Simulation summary

| Compound | System | Theory | Remark | Result |
|---|---|---|---|---|
| defect complex of an oxygen vacancy and an added nitrogen atom near the a-HfO$_{2}$/a-In$_{3}$GaZn$_{2}$O$_{8}$ heterointerface | within non-crystalline HfO$_{2}$, 0.1 Å from interface no. 1 | r²SCAN | one site in one model; a metastable level in HSE06; includes a wider rearrangement of the stack; the same calculation in HSE06 missed its lab check | transition level above valence band of amorphous In3GaZn2O8 (+4/+3) 0.80 eV; transition level above valence band of amorphous In3GaZn2O8 (+3/+2) 0.86 eV |
| V_O near the a-Al$_{2}$O$_{3}$/a-In$_{3}$GaZn$_{2}$O$_{8}$ interface | within non-crystalline Al$_{2}$O$_{3}$, 2.2 Å from interface no. 1 | HSE06 | one site in one model; one charge is only metastable; a nearby site is lower; a lower state of another sort isn't counted; a lower structure may be missing; this method missed its lab check | transition level above valence band of amorphous In3GaZn2O8 (+2/+1) 3.25 eV; transition level above valence band of amorphous In3GaZn2O8 (+2/0) 2.92 eV |